SrAl2O4 [C2], +1.5% biaxial strain in the (010) plane
functional: rigid-ion Morse (force field)
energy difference ΔE with respect to the unstrained lattice: 2.038 meV atom⁻¹
direction-averaged in-plane stress σ_ip (positive for tension): 1.632 GPa

cubic FeCo2Ga [Fm-3m], +0.8% biaxial strain in the (001) plane
functional: PET-OMat-S (machine-learned potential)
energy difference ΔE with respect to the unstrained lattice: 0.978 meV atom⁻¹
direction-averaged in-plane stress σ_ip (positive for tension): 1.687 GPa